[r2SCAN] Rb2ZnCuCl6 (P-3m1, no. 164): density of states within about 0.2 eV of the Fermi level = 0.440 states/eV per atom, spin polarisation near the Fermi level = -100 %, largest spin moment on one atom = 0.551 μB
[rev-vdW-DF2] NbMoTe4 (Cm, no. 8): density of states within about 0.2 eV of the Fermi level = 0.622 states/eV per atom
[r2SCAN] PbSi3 (C2/m, no. 12), using the SnSi3 cell parameters (remark: doubtful): density of states within about 0.2 eV of the Fermi level = 0.030 states/eV per atom
[PBE] L12 LuAl3: density of states within about 0.2 eV of the Fermi level = 0.351 states/eV per atom
[LDA] CaNi2Ge2 (I4/mmm, no. 139): density of states within about 0.2 eV of the Fermi level = 0.598 states/eV per atom
[r2SCAN] HfZrN2 (P-6m2): density of states within about 0.2 eV of the Fermi level = 0.255 states/eV per atom, mean Fermi velocity = 4.693 10⁵ m/s
[PBE] PtAu (P-6m2, no. 187), +1.5% (0001) biaxial strain (remark: doubtful): density of states within about 0.2 eV of the Fermi level = 0.549 states/eV per atom
[PBE] SrPbDySbO6 (F-43m, no. 216): density of states within about 0.2 eV of the Fermi level = 0.665 states/eV per atom, spin polarisation near the Fermi level = -100 %, largest spin moment on one atom = 4.820 μB
[PBE] Pb3ZnTaP4 (P-43m, no. 215), at 8 gigapascals: density of states within about 0.2 eV of the Fermi level = 0.475 states/eV per atom
[PBE] MoPt5 (Cm, no. 8), +2% (001) biaxial strain: density of states within about 0.2 eV of the Fermi level = 0.937 states/eV per atom
[PBEsol] WZrS3Se (P3m1, no. 156): density of states within about 0.2 eV of the Fermi level = 0.286 states/eV per atom
[PBE] Ni4SiGe3 (Pm), +1% biaxial strain in the (001) plane: density of states within about 0.2 eV of the Fermi level = 0.290 states/eV per atom, mean in-plane stress, positive in tension = 2.357 GPa